{"formula": "bare monoclinic HfO2(-111)", "case": "C atom (in C12H10Co2O6; bonded to O and Co; one of 4 alike) of reacted dicobalt hexacarbonyl tert-butylacetylene (rearranged), coverage 0.76 per nm²", "xc": "r2SCAN on r2SCAN+rVV10 geometries", "remark": "other products may be lower", "Bader charge of C (ground state) [e]": 1.07, "range of the initial-state C 1s shifts over the like atoms (highest less lowest) [eV]": 0.22}
{"formula": "β-Si3N4 (0001) surface without adsorbates", "case": "C atom (bonded to 3 H and C; 1.9 Å above the adsorbate-free surface's top heavy atom; one of 2 alike) of intact adsorbed SiH3(NiPr2), coverage 0.67 per nm²", "xc": "r2SCAN on r2SCAN+rVV10 geometries", "remark": "the surface is metastable, as it has a lower form; at best metastable, as a reacted form is lower", "Bader charge of C (ground state) [e]": -0.13, "Bader charge of C (with the core hole, counting its charge) [e]": -1.18, "adsorbate's gain of Bader electrons with the core hole (which overstates the charge transfer)": 0.17, "range of the initial-state C 1s shifts over the like atoms (highest less lowest) [eV]": 0.06}
{"formula": "Si(100)-(2×1), with one OH and one H on each dimer, and every OH on the same side of the row", "case": "C atom (in a molecule with no bond to the surface; bonded to 3 H and N; one of 2 alike) of intact adsorbed HNMe2, coverage 0.85 per nm²", "xc": "r2SCAN on r2SCAN+rVV10 geometries", "remark": "the surface is metastable, as it has a lower form", "Bader charge of C (ground state) [e]": 0.35, "Bader charge of C (with the core hole, counting its charge) [e]": -0.77, "adsorbate's gain of Bader electrons with the core hole (which overstates the charge transfer)": 0.09, "range of the initial-state C 1s shifts over the like atoms (highest less lowest) [eV]": 0.16}
{"formula": "(101)-oriented α-cristobalite SiO2 with a single-silanol surface concentration of 4.9 × 10¹⁴ cm⁻²", "case": "C atom (in C4H10InO3; bonded to 3 H and C; one of 2 alike) of the adsorbed product of the step O-InEt2* + O3 → O-InEt(OOOEt)* (earlier: InEt3 binds at O-H and loses Et as C2H6), coverage 0.61 per nm²", "xc": "r2SCAN on r2SCAN+rVV10 geometries", "remark": "the product may have lower forms", "Bader charge of C (ground state) [e]": 0.05, "Bader charge of C (with the core hole, counting its charge) [e]": -1.09, "adsorbate's gain of Bader electrons with the core hole (which overstates the charge transfer)": 0.08}